DFT results

bare siloxane-reconstructed α-quartz SiO2(0001), etch step (*O)2SiF2 + HF(g) + NH3(g) → (*O)SiF3 + *OH + NH3(g) (HF breaking the Si-O back bond, with NH3 as the proton's relay; once the site has reacted with 2 HF), computational cell spanning 1.44 nm² in the surface plane by r²SCAN+rVV10 (remark: the saddle covers only a later part of the step; so low a frequency is only rough) => lower bound on the transition state's imaginary frequency 105 cm-1
amorphous indium zinc oxide with an atomic In:Zn ratio of 1:2, Zn atom (bonded to 4 O; to 5 O without the defect; 2.65 Å from the defect) at interstitial H (charge -1; as a hydroxyl; nearest metals Zn at 2.5 Å, Zn at 2.6 Å, Zn at 2.6 Å, In at 2.7 Å and In at 2.7 Å) by HSE06 on r²SCAN geometries (remark: such values missed their lab check; a learned potential made the glass; it may ionize in a larger cell; metals trap two of the electrons, and in HSE06 such forms are almost never as stable as charge +1; includes a lasting rearrangement of the glass) => quadrupole coupling C_Q of ⁶⁷Zn 20.7 MHz
Si2N2O (Cmc21), C on N's site next to P on Si's site, charge -1, spin 1/2, about C1 symmetry, nucleus: N with 2 Si at 1.68 to 1.70 Å and 1 P at 1.86 Å, 1.86 Å from the atom with the most spin by HSE06 hybrid DFT (remark: this charge is never the stable one) => principal ¹⁴N hyperfine value (smallest in size) 72.3 MHz, principal ¹⁴N hyperfine value (middle in size) 72.6 MHz, principal ¹⁴N hyperfine value (largest in size) 98.9 MHz, core-polarization part of the isotropic ¹⁴N hyperfine coupling -7.53 MHz
vacuum-separated ZrO2 (100) slab containing 6 cation planes and constructed from the nonpolar orthorhombic structure (space group Pbcn), hkl in the 5.0 × 5.6 × 5.2 Å cell setting, 1 HF/29 Å² adsorbed on each face by PBEsol on r²SCAN+rVV10 geometries (remark: not checked against measurements; the Pbcn crystal isn't quite a minimum) => surface energy (mean of both faces, relative to the crystal and free HF at 0 K) 0.5 J/m2, energy relative to the bulk monoclinic (P21/c) phase and free HF at 0 K 299.5 meV per cation